crystal	space group	method	remark	incompressibility [GPa]	observed
Sr2ZrSnO6	Amm2, no. 38	rigid-ion Morse (force field)	doubtful	168	-
elemental manganese	Im-3m, no. 229	rev-vdW-DF2	-	237	Mn (α, I-43m): bulk modulus = 120 GPa
GaAlP2	P3m1, no. 156	LDA	-	89	-
Sc2AsPO8	I-4m2, no. 119	SevenNet-0+D3(BJ) (machine-learned potential)	-	155	-